Computed values

Crystal & Symmetry & Case & Theory & Remark & Result \\
\hline
OH-terminated α-cristobalite SiO$_{2}$(101) with 4.9 single Si-OH groups per nm² & - & band of the bend of OH bonded to Si (mixed with the Si-O stretch of OH bonded to Si; the higher in wavenumber of 2 such; one mode per cell) at the reacting site after the step Hf-O-H* + SiCl4 → Hf-O-SiCl3* + HCl (earlier: HfCl4 binds at O-H and loses Cl as HCl, then H2O replaces the grafted group's Cl with OH, releasing HCl (three times)), 1.6 nm² per periodic cell & DFT (PBEsol) & not checked against measurements; another conformer than in r2SCAN+rVV10; a dipole slope is far from the other methods'; the product may have lower forms; rough, from few k-points & absolute IR intensity A per cell (E ∥ surface, both directions summed) 68 km/mol \\
monoclinic Ga$_{2}$O$_{3}$ & - & nearest-neighbor N$_\text{O}$–Zn$_\text{Ga}$ pair, charge +2, spin 1, on the Ga site with 4 O at a mean 1.84 Å and the O site with 3 Ga at a mean 1.91 Å, about C1 symmetry & DD-PBE0 on HSE06 geometries & the ground state is unsure & N↑ − N↓ summed over all Ga atoms 0.05 electrons; N↑ − N↓ summed over all N atoms 1.33 electrons; N↑ − N↓ summed over all O atoms 0.58 electrons; N↑ − N↓ summed over all Zn atoms 0.04 electrons \\
anatase (TiO$_{2}$) & - & point defect Fe$_\text{i}$, in the most stable geometry along its diffusion pathway & DFT (r2SCAN) & the supercell may bias an open shell's anisotropy; not checked against measurements & lowest principal value of the elastic dipole tensor for q = +3, E$_{F}$ = E$_{VBM}$ (positive = expansive) 11.5 eV; elastic dipole tensor, middle principal component, q = +3, E$_{F}$ at VBM, positive if the defect expands the lattice 16.5 eV; elastic dipole tensor, max. principal value (q = +3, E$_{F}$ at VBM, > 0 for expansion) 21.6 eV \\
Be-doped layered hexagonal ZnO (8.33% of cation sites, layers held flat) & - & Zn$_{44}$Be$_{4}$O$_{48}$ SQS supercell, one configuration, coherent with wurtzite (0001) at -3% biaxial strain & HSE06 on r²SCAN+rVV10 geometries & not checked against measurements & valence-band edge referenced to that of the wurtzite film, with anion-site alignment -0.16 eV; E$_{CBM}$ − E$_{CBM}$(wurtzite film), aligned at the anions -0.27 eV \\
amorphous HfO$_{2}$ with a surface OH density of 6.7 nm⁻² & - & loss peak (mostly the O-H stretch of hydrogen-bonded OH bonded to two Hf) in the infrared difference spectrum (after less before, reacting groups only, field normal to the surface, 20 cm-1 line width) of the step O-H* + SiMe3(NMe2) → O-SiMe3* + HNMe2, 1.2 nm² per periodic cell & r²SCAN+rVV10 & such values missed their lab check in r2SCAN+rVV10; one small patch, and a learned potential made the glass; the product may have lower forms & harmonic vibrational frequency 3528 cm-1 \\
rhombohedral BaTiO$_{3}$ & R3m & point defect Cd$_\text{Ti}$ & DD-RSH-CAM & - & transition level (0/-2) above E$_{v}$ 1.52 eV; transition level (0/-2) below E$_{c}$ 3.67 eV \\
hydroxyl-terminated wurtzite ZnO(0001) with bridging OH at a surface density of 5.6 nm⁻² & - & surface O atom (bonded to H and Zn; accepting an H bond from N; 0.7 Å above the adsorbate-free surface's top heavy atom) beside the adsorbed product of the step OH* + N2H4 → NHNH2* + H2O, surface concentration Γ = 0.92 nm⁻² & r²SCAN+rVV10 & the slab has an unscreened polarization field; the product may have lower forms & O–H bond length 0.96 Å; O–Zn bond length 1.92 Å; r(H···A) as hydrogen-bond acceptor from N–H 1.81 Å \\
Ge & - & nearest-neighbor Sb$_\text{Ge}$–V$_\text{Ge}$ pair, at the measured lattice, charge -2, spin 1/2, about Cs symmetry, nucleus: Ge with 4 Ge at 2.46 to 2.53 Å, 2.53 Å from the atom with the most spin, mean of 2 alike & PBEsol on HSE06 geometries & probably depends on the cell's size; the isotropic part lacks core polarization & isotropic component of the germanium-73 hyperfine tensor -16.4 MHz; ⁷³Ge axial hyperfine parameter b (defined by A∥ = a + 2b) -2.47 MHz \\
TiCpCl3 adsorbed on Al-terminated γ-TiAl(110) precovered with 17.5 Al per nm² & - & slab cell with a surface area of 1.37 nm² & rev-vdW-DF2 & this method missed its lab check on clean surfaces; an adsorbed state may be short-lived & adsorption energy (negative values indicate binding) -1.21 eV \\
clean Si(001)-(2×1) surface & - & reaction Ge2H6(g) → Ge2H5* + H* (dissociative adsorption) at facing atoms of two dimer rows (bare Si and bare Si), A$_{cell}$ = 2.36 nm² & HSE06-D3(BJ)//r²SCAN+rVV10 & its k-points omit Γ, so the gap may be too wide & calculated electronic gap of the thin slab model with its surface states prior to the reaction step 0.94 eV; top of the slab's occupied states referenced to vacuum before the step -5.50 eV; pre-reaction slab LUMO (vs. vacuum) -4.56 eV \\
wurtzite AlN & P63mc & Ir on Al's site, net spin 2 μB at charge -2 and 1 μB at charge -3, in a metastable form at charge -3 & HISS & such values missed their lab check & vertical photoionization energy for electron emission from charge state -3 1.75 eV; vertical transition energy for radiative hole capture, initial charge state -3 4.87 eV; vertical absorption energy for exciting a valence band electron to the defect at charge -2 6.59 eV \\
WSe$_{2}$ monolayer & - & one impact of a neutral 35 eV Ar atom, normal incidence (polar angle 0°), impact parameter 0.1 Å to the highest atom (Se), 0.10 Å to top Se and 1.81 Å to W 1.7 Å below the top, slab temperature 0 K & RPBE on r²SCAN geometries & not checked against measurements; one trajectory, not a mean & net energy change of the relaxed slab plus any departed species at rest, relative to the pristine slab and the free projectile 4.52 eV \\
Si$_{2}$H$_{6}$* → SiH$_{3}$SiH$_{2}$* + H* on Ni/Si-terminated NiSi(111) with 1.3 iPr-amd per nm² & - & 1.54 nm² cell, iPr-amd: N,N'-diisopropylacetamidinate & harmonic transition-state theory on optB88-vdW//rev-vdW-DF2 & the same calculation in rev-vdW-DF2 missed its lab check on clean surfaces' barriers; an adsorbed state may be short-lived; the layer rearranges into a higher form than its reference, and a lower one may exist; the barrier may be far too high, as the top wasn't joined to the reactant; no saddle, as the path falls straight to the products & log10(k$_{1}$/s⁻¹), forward step, T = 200 °C 7.7; log10(k$_{1}$/s⁻¹), forward step, T = 300 °C 8.4; log10(k$_{1}$/s⁻¹), forward step, T = 400 °C 8.9 \\
adsorbed Al(C$_{2}$H$_{5}$)F$_{2}$ on Al/Ru-terminated RuAl(110) & - & - & rev-vdW-DF2 & - & C–C bond length in the adsorbate 1.53 Å; C–H bond distance in the adsorbate 1.14 Å; maximum Al-F bond length within the adsorbate 1.80 Å \\
the gas-phase reaction AlMeF2 → AlF2 + Me & - & - & a collision-limit estimate on ωB97M(2)//PBE0-D3(BJ) & not checked against measurements & upper-limit estimate of log10(k$_{∞}$ / s⁻¹) at T = 200 °C -21.6; upper-limit estimate of log10(k$_{∞}$ / s⁻¹) at T = 300 °C -14.7; upper-limit estimate of log10(k$_{∞}$ / s⁻¹) at T = 400 °C -9.9 \\
reaction RuCp2* → Ru(cyclo[CCHCHCHCH])(Cp)* + H* on Ru(0001) precovered with 3.8 CO per nm² & - & slab cell with a surface area of 1.59 nm² & harmonic transition-state theory on RPBE//rev-vdW-DF2 & may be too fast, as any rise to the separated fragments isn't counted; the reactant is unbound in this method, so this means little & log10(k$_{1}$/s⁻¹), forward step, T = 200 °C 11.1; log10(k$_{1}$/s⁻¹), forward step, T = 300 °C 11.5; log10(k$_{1}$/s⁻¹), forward step, T = 400 °C 11.7 \\